Calculated properties

formula  space group  system  method  remark  result  observed
(100)-oriented F$_{4}$Ir surface  Fdd2, no. 43  14.0 Å thin film  PBEsol  -  average nearest-neighbor distance 1.886 Å; slab thickness between the outermost nuclei 15.24 Å; shortest interatomic distance 1.833 Å  -
N$_{6}$Zn  C2, no. 5  -  PET-OMat-S (machine-learned potential)  -  G$_{Hill}$ 8.19 GPa; polycrystalline Young's modulus (Hill) 20.98 GPa; VRH Poisson's ratio 0.281  -
BaAlBO3F2  P63/m  neutral B vacancy, 48-atom cell, from the pure elements  PBEsol  -  defect formation enthalpy ΔH$_{f}$ 11.64 eV  -
B$_{2}$KO$_{6}$Sb  R$\bar{3}$, no. 148  neutral O interstitial, calculated in a cell of 40 atoms  HSE06  -  theoretical largest energy gap near the Fermi level 5.326 eV; theoretical E$_{LUMO}$ − E$_{HOMO}$ 5.326 eV  -
BaLa$_{2}$MnS$_{5}$  I4/mcm, no. 140  Eu at the La position, 1 of 8 replaced  PBEsol  not the ground state  total magnetization of the cell 26 μB; max. atomic spin moment m$_{s}$ 6.606 μB  -
(100)-oriented Fe$_{4}$Pd$_{3}$Pt$_{2}$ surface  C2/m, no. 12  8.0 Å thin film  HLE17  -  N(E) within ~0.2 eV of E$_{F}$ 0.566 states/eV per atom; spin polarisation near the Fermi level -63.59 %; max. atomic spin moment m$_{s}$ 3.212 μB  -
H$_{3}$Lu  P$\bar{3}$c1, no. 165  neutral H vacancy (next to 9 H and 3 Lu), calculated in a cell of 24 atoms  LDA  doubtful  total magnetization of the cell 0.119 μB; max. atomic spin moment m$_{s}$ 0.019 μB  -
(100)-oriented Cl$_{4}$Cs$_{2}$O$_{2}$Ru surface  I4/mmm, no. 139  10.9 Å thin film  HSE06  -  surface energy 0.09 J m-2  -
Ag$_{4}$Au  I4/mmm, no. 139  -  EAM (force field)  -  volume per atom 17.0 Å³ per atom  -
Sc6S5  C2/m  (110) surface, 10.3 Å film  PET-OMAD-S (machine-learned potential)  -  surface energy 1.13 J m-2  -
Bi$_{2}$Se$_{3}$  R$\bar{3}$c, no. 167  Ti at the Bi position, 1 of 12 replaced  r2SCAN  -  total magnetization of the cell 1 μB; max. atomic spin moment m$_{s}$ 0.888 μB  -
CoMn$_{4}$NiPd$_{2}$  I4/mmm, no. 139  -  PBEsol  -  transverse acoustic velocity v$_{T}$ in polycrystalline form 2.743 km s⁻¹; Debye characteristic temperature from elastic data 388.1 K  -
IrLa$_{2}$Ni$_{4}$Sb$_{3}$  P$\bar{4}$m2, no. 115  neutral Ni vacancy (site 1 of 3), calculated in a cell of 30 atoms  PBEsol  -  N(E) within ~0.4 eV of E$_{F}$ 0.892 states/eV per atom  -
Ag$_{3}$BaIn$_{4}$  P4/mmm, no. 123  neutral In vacancy, relative to the pure elements, supercell of 32 atoms  r²SCAN+SOC  doubtful: it includes the strain energy of another functional's geometry  defect formation enthalpy ΔH$_{f}$ 1.15 eV  -
(110)-oriented Hf$_{5}$InRu$_{4}$ surface  P4/mmm, no. 123  9.0 Å thin film  PBEsol  -  work function 4.38 eV  -
Bi$_{2}$GeRh$_{3}$  Cmc2$_{1}$, no. 36  -  PBEsol  -  enthalpy of formation -0.31 eV per atom  -
(110)-oriented La$_{2}$OSe$_{2}$ surface  Cmc2$_{1}$, no. 36  4.0 Å thin film  HSE06  -  theoretical minimum direct band gap 2.649 eV  -
Co3Cu4  Imm2  (110) surface, 10.1 Å film  r2SCAN  -  theoretical energy band gap 0.00 eV  -
ε-InSe  -  Na at the Se position (site 2 of 2), 1 of 16 replaced  r²SCAN+rVV10  doubtful: the moment doesn't fit the electron count, so bands are partly filled on this k-mesh  total magnetization of the cell 0.804 μB; max. atomic spin moment m$_{s}$ 0.066 μB  -
(10$\bar{1}$1)-oriented Ir$_{4}$Ru surface  R$\bar{3}$m, no. 166  9.3 Å thin film  HSE06  -  N(E) within ~0.2 eV of E$_{F}$ 0.828 states/eV per atom  -
CaMg2MnSe4  Fmmm  -  r²SCAN0  -  theoretical largest energy gap near the Fermi level 3.390 eV; theoretical E$_{LUMO}$ − E$_{HOMO}$ 3.390 eV; max. atomic spin moment m$_{s}$ 4.620 μB  -
TeZn  R$\bar{3}$m, no. 166  two-dimensional structure, 2-layer-thick film  HISS  -  conduction-band effective mass 0.12 m₀  -
Ni$_{3}$Se$_{4}$V  P$\bar{4}$3m, no. 215  Cr at the Ni position, 1 of 12 replaced  MACE-MPA-0 (machine-learned potential)  -  substitution energy E$_{sub}$ 0.51 eV  -
(010)-oriented BiISe surface  Pnma, no. 62  8.5 Å thin film  HSE06@PBE  -  VBM depth below vacuum 6.41 eV  BiISe (Pnma): ionisation energy 6.3 eV (approximate, BiOI contamination on sample surface)